Computed values

* CuNiBa₆ (#163): PBEsol+DMFT largest local d moment surviving at long times in the paramagnet 0.000 μ_B, maximum instantaneous local moment of a d shell 0.797 μ_B